Computed values

| crystal | space group | case | theory | remark | result |
|---|---|---|---|---|---|
| amorphous Zn2SiO4 | - | reaction Zn-O + H2O → Zn-OH + H-O of one molecule with one Zn-O bond, at one 1.9 Å bond picked as typical, with the attacked Zn bonded to 4 O, and the leaving O to 1 Si and 2 Zn at angles of 113° and 119° to the bond, at the transition state | r2SCAN+rVV10 | a learned potential made the glass; other bonds change too; the attacked bond doesn't fully break; a higher saddle may lie on the way | atoms-in-molecules (AIM) charge on the Zn undergoing attack 1.35 e; net Bader charge on the departing O -1.39 e; net atomic charge of the molecule's O from Bader analysis -1.28 e; net Bader charge on the transferring H 0.59 e |
| free-standing monolayer 1H-WSe2 with O in place of one Se of the upper face | - | in-plane supercell, number of atoms = 81 | HSE06+rVV10 on r2SCAN+rVV10 geometries | - | highest filled level relative to the vacuum (upper face) -5.61 eV; lowest empty level relative to the vacuum (upper face) -3.57 eV |
| MoOCl₃···SiCl₂ reactant complex on the gas-phase insertion pathway to MoO(SiCl₃)Cl₂ | - | doublet spin state | ωB97M-V//ωB97X-D3(BJ) | not checked against measurements | ΔH_298 with respect to the isolated reactants -73.6 kJ/mol |
| wurtzite ZnO with Mg on 50% of the cation sites | - | (0001) film at +2% biaxial strain, one quasi-random Zn24Mg24O48 cell, uniform polarization reversal through the layered hexagonal structure | HSE06 on r2SCAN+rVV10 geometries | not checked against measurements | polarization switching barrier 101.7 meV per formula unit |
| dehydrated amorphous SiO₂ with strained, exposed Si sites and 1.4 free OH/nm² | - | surface Si atom (bonded to 3 O, and to S of the adsorbate; 1.0 Å below the adsorbate-free surface's top heavy atom) beside reacted EtSH (split into C2H5S (on Si) and H (on O)), 0.69 nm⁻² coverage | HSE06 ΔSCF on r2SCAN+rVV10 geometries | its lab check passed, but had no case like this; one small patch, and a learned potential made the glass; the surface is metastable, as it has a lower form; other products may be lower | silicon 2p3/2 ionisation energy referred to the adsorbate-free surface's vacuum level after calibration against a single measured line 108.48 eV; XPS chemical shift of Si 2p3/2 from the substrate component -0.37 eV |
| InGaZnO₄ (amorphous, quench rate = 270 K/ps) | - | H atom (neighbours Ga at 1.60 Å (which has 3 O); nearest O at 2.54 and 2.55 Å) at an O vacancy holding one H (charge +1; as H on metal; the missing O was bonded to 2 In and 2 Ga; nearest metals Ga at 1.9 Å, In at 2.2 Å, Ga at 2.6 Å, In at 2.8 Å and In at 3.5 Å) | HSE06 on r2SCAN geometries | such values missed their lab check, which had only other elements; a learned potential made the glass | ²H quadrupole coupling constant C_Q 0.066 MHz; quadrupolar asymmetry parameter η_Q 0.13 |
| ferroelectric LiTaO3 | R3c | Sb on Li's site, with the pure elements as reservoirs | rev-vdW-DF2 with HSE06 band edges | an unsure finite-size correction; not checked against measurements | defect formation energy with E_F halfway between the VBM and CBM 2.58 eV; most stable charge state with the Fermi level at midgap 4 e |
| gaseous WSCl | - | name: chlorosulfidotungsten | binary-encounter-Bethe (BEB) theory on Hartree-Fock orbitals with an ωB97M-V threshold | not checked against measurements; Hartree-Fock's electronic state may differ from DFT's | total ionization cross section at an incident electron energy of 70 eV 11.4 Å²; total ionization cross section at an incident electron energy of 100 eV 10.9 Å²; total ionization cross section at an incident electron energy of 200 eV 8.35 Å²; total ionization cross section at an incident electron energy of 500 eV 4.79 Å²; total ionization cross section at an incident electron energy of 1000 eV 2.88 Å² |
| clean NiAl(110) | - | surface Al atom (bonded to 6 Ni and 4 Al, and to C of the adsorbate; level with the adsorbate-free surface's top heavy atom; one of 2 alike) beside intact adsorbed CF, 1.08 nm⁻² coverage | r2SCAN+rVV10 | at best metastable, as a reacted form is lower | d_min(Al–Ni) 2.48 Å; max. Al-Ni bond distance 2.59 Å; shortest Al-Al bond distance 2.86 Å; maximum Al–Al bond length 2.95 Å; Al(surface)-C(adsorbate) bond distance 2.16 Å |
| beta-Si₃N₄ | - | P replacing Si complexed with an interstitial O atom (P(Si)–Oᵢ), charge 0, spin 1/2, about Cs symmetry, nucleus: Si with 4 N at 1.72 to 1.73 Å, 1.72 Å from the atom with the most spin, mean of 2 alike | PBEsol on HSE06 geometries | the isotropic part lacks core polarization | ²⁹Si isotropic hyperfine coupling constant 25.4 MHz; b(²⁹Si) (A∥ = a + 2b) 0.77 MHz |
| oxygen vacancy in the O-enriched (+5.6 O/nm²) TiN(111)/o-Hf₀.₅Zr₀.₅O₂/TiN(111) heterostructure | - | interface 1, 3.9 Å between the site and the outermost electrode plane, in o-phase Hf₀.₅Zr₀.₅O₂, nearest neighbours 2 Hf and 1 Zr, 6.3·10¹³ cm⁻² | LAK | one site in one model; not checked against measurements | formation energy at the metal gate Fermi level, chemical potential from O₂ molecules 5.89 eV; energy cost of moving oxygen from this site to an interstitial site deep in the electrode (negative when favourable) 7.36 eV; O scavenging energy, site to pre-existing electrode N vacancy (negative if favorable) 1.05 eV; ΔE for O transfer from this site to the nearest interface (negative = exothermic) 1.36 eV |
| bare Co(0001) surface | - | ordered monolayer of the phosphonic acid C4H11O3P (R-PO(OH)2 → RPO3* + H2, R = butyl) | rev-vdW-DF2 | this kind of calculation missed its lab check | surface coverage that minimizes the energy per molecule (out of 3.17, 3.81 and 4.76) 4.76 molecules/nm² |
| TiSi | Pnma | atomic site-swapping disorder, LRO parameter 0.50, ordered = 1, random = 0, no phonons, orientation-averaged | r2SCAN + Kubo-Greenwood on PBEsol geometries | not checked against measurements; run without spin, though such a defect may be magnetic; the lattice partly rebuilt itself on relaxing; a cell changed shape, which a film might not allow | residual electrical resistivity 193 μΩ·cm |
| gaseous Ti(NMe2)2(OH)2⁻ | - | doublet, anion of: bis(dimethylamido)dihydroxotitanium | ωB97X-D3(BJ) | - | zero-point energy E_ZP 5.066 eV |
| TiC | Fm-3m | randomly placed C vacancies, 2.9 per 100 lattice sites, or 6% of the C sites | r2SCAN on PBEsol geometries | - | rough proportion of the projected density of states (PDOS) at the Fermi energy due to titanium 80 %; rough proportion of the projected density of states (PDOS) at the Fermi energy due to carbon 20 % |
| Si vacancy with added 2 H near the interface of SiO2 on 4H-SiC(11-20) | - | depth 2.3 Å in 4H-SiC, interface 1 | HSE06 | one site in one model; the defect moves or rebonds away from this site; not checked against measurements | total energy gain from adding 2 free H atoms, charge state -1 throughout 7.90 eV; binding energy (positive if bound) relative to 2 free H atoms (Fermi level at mid-gap of 4H-SiC) 6.71 eV |
| step in which adsorbed TiCl₄ and adsorbed AlH₃ react to give adsorbed AlH₃Cl and adsorbed TiCl₃ on Al-terminated Al₃Ti(110) | - | - | RPBE//rev-vdW-DF2 | this method puts whole depositions too far uphill | reaction energy with each species adsorbed separately 0.14 eV |
| OH-terminated wz-CoO(0001), 5.7 bridge-bonded OH per nm², a model for cobalt's native oxide | - | bis(ethylcyclopentadienyl)ruthenium adsorbed on a full inhibitor layer of butanethiol (bound by BuSH + OH* → C4H9S* + H2O; 5.7 per nm²), surface cell area 1.40 nm², p = 10 Pa | transition-state theory on HSE06-D3(BJ)//r2SCAN+rVV10 | not checked against measurements; with estimated vibrations | base-10 logarithm of the equilibrium fractional coverage of the intact adsorbate at 250 °C, without reactions -10.7 |
| amorphous In-Ga-O with In:Ga = 1:2 | - | O atom (bonded to 4 In at 2.11 to 2.29 Å), pristine structure from quench run 2 | r2SCAN with semicore states | such values missed their lab check; a learned potential made the glass | ¹⁷O quadrupole coupling constant (C_Q) 2.47 MHz |
| monolayer MoS2, with one top S in 16 missing | - | etch step O3(g) → O (on 3 Mo) + O2 (near the surface, with no covalent bond to it) (O3 breaking its O-O bond), 1.40 nm² surface cell | HSE06-D3(BJ)//r2SCAN+rVV10 | not checked against measurements | energy of the product relative to the separated reactants -6.18 eV |
| T-phase (P42/nmc) Hf₀.₅Zr₀.₅O₂ (112) film with 8 layers of metal ions and vacuum on both sides | - | alternating Hf/Zr planes, 2 F substituting for each of 1 O per 37 Å² per side, indexed to a 3.6 × 3.6 × 5.2 Å cell | LDA on r2SCAN+rVV10 geometries | not checked against measurements; the film left that phase as it relaxed, and what it became depends on the search; rough, as the bare film leaves this phase | reaction energy relative to the bare film per O replaced by 2 F, consuming HF and releasing H₂O (negative if favorable) -3.041 eV |
| gas-phase ion-pair dissociation e⁻ + WOI₂ → WOI⁺ + I⁻ + e⁻ | - | - | CCSD(T)//ωB97X-D3(BJ) | not checked against measurements; some of this molecule's thresholds have a large triples correction | thermochemical threshold E_th(0 K) 8.51 eV |
| amorphous Ga-Zn-O with Ga:Zn = 1:1 | - | O atom (bonded to 2 Ga and 1 Zn at 1.79 to 1.95 Å), pristine structure from quench run 1 | LAK on r2SCAN geometries | such values missed their lab check; a learned potential made the glass | ¹⁷O quadrupole coupling constant (C_Q) 4.86 MHz |
| reaction Rh(C2H4)2(Cp)* + H* → Rh(C2H4)2* + CpH* on Al/Rh-terminated RhAl(110) | - | - | harmonic transition-state theory on rev-vdW-DF2 | this method missed its lab check on barriers; the path may rise further; only an estimate, as no saddle converged | log10 of the forward rate constant in site⁻¹ s⁻¹ at 200 °C and unit coverages 0.2; log10 of the forward rate constant in site⁻¹ s⁻¹ at 300 °C and unit coverages 2.4; log10 of the forward rate constant in site⁻¹ s⁻¹ at 400 °C and unit coverages 3.9; log10 k_b (s⁻¹ per site, unit coverages) at 300 °C -9.9 |